Computed values

According to r2SCAN, Y<sub>6</sub>PaO<sub>12</sub> (R-3) has an electron occupation of the 4d subshell per yttrium atom of 1.2, an occupied Y 4d band center relative to the Fermi level of -2.19 eV, an electron occupation of the 6d subshell per protactinium atom of 1.6, an occupied Pa 6d band center relative to the Fermi level of -3.03 eV, an electron occupation of the 5f subshell per protactinium atom of 1.5 and an occupied Pa 5f band center relative to the Fermi level of -1.58 eV.
According to r2SCAN, strontiohurlbutite (SrBe<sub>2</sub>(PO<sub>4</sub>)<sub>2</sub>) has an electron occupation of the 3p subshell per phosphorus atom of 1.1, an occupied P 3p band center relative to the valence band maximum of -5.07 eV, an electron occupation of the 2p subshell per oxygen atom of 5.1 and an occupied O 2p band center relative to the valence band maximum of -2.68 eV.